First-principles data

a Ga vacancy with added 2 H near the interface of amorphous SiO2 on amorphous InGaZnO4 (model 2) (a-InGaZnO4 side of interface 1, d = 2.4 Å) was studied in DFT-r2SCAN (remark: one site in one model; the defect moves or rebonds away from this site; includes a wider rearrangement of the stack; not checked against measurements), where its −ΔE for the capture of 2 free H atoms, with q = 0 before and after capture equals 8.32 eV, its −ΔE for the capture of 2 free H atoms, with q = -1 before and after capture equals 9.02 eV and its binding energy of 2 H relative to free atoms (positive = bound), with the Fermi level at the conduction band minimum of amorphous InGaZnO4 equals 7.95 eV. Within DFT-r2SCAN, a Zn atom (bonded to 4 O at 1.88 to 2.03 Å) in InGaZnO4 (amorphous, low density, 4.75 g/cm³) (quenched sample no. 6, free of defects) (remark: such values missed their lab check; a learned potential made the glass; the sign means little, as η is near 1) is found to have a ⁶⁷Zn C_Q of -17.1 MHz and a ηQ of 0.94.